Calculated properties

amorphous indium-zinc oxide (2:1 In:Zn), Zn atom (bonded to 4 O at 1.96 to 2.09 Å), defect-free, quenched sample 6 | r2SCAN (remark: such values missed their lab check; a learned potential made the glass; the sign means little, as η is near 1) | electric quadrupole interaction constant C_Q(⁶⁷Zn): -12.7 MHz | quadrupolar asymmetry: 1
amorphous In-Ga-Zn oxide (In:Ga:Zn = 5:1:6), O atom (bonded to 2 In and 2 Zn; 3.75 Å from the defect) at an O vacancy with one H 2.5 Å away (charge -1; as H on metal; the missing O was bonded to 2 In and 2 Zn; the metals nearest to the vacant site are In at 1.6 Å, In at 1.9 Å, In at 2.5 Å, Zn at 2.5 Å and Zn at 2.8 Å) | LAK on r²SCAN geometries (remark: such values missed their lab check; a learned potential made the glass; it may ionize in a larger cell; metals trap two of the electrons, and in HSE06 such forms are almost never as stable as charge +1; includes a lasting rearrangement of the glass) | ¹⁷O NMR quadrupolar coupling parameter C_Q: 2.80 MHz
m-hafnium(IV) oxide, Zr_Hf–H_i, charge 0, spin 1/2, about C1 symmetry, nucleus: Zr with 7 O at 2.14 to 2.25 Å and 1 H at 2.34 Å, part of the defect and with the most spin | r²SCAN on HSE06 geometries (remark: this charge is never the stable one) | integrated spin magnetization in the atom's Voronoi volume: 0.433 electrons
elemental tantalum (Ta) (Im-3m, No. 229), vacancy-mediated migration of Ga, on Ta's site, paired with a vacancy of Ta | r2SCAN | Bader atomic charge of gallium in the transition-state configuration: -0.80 e | m_Ga at the TS: 0 μ_B | transition-state relaxation volume: -10.5 Å3 | minimum Ga-Ta distance at the transition state: 2.81 angstrom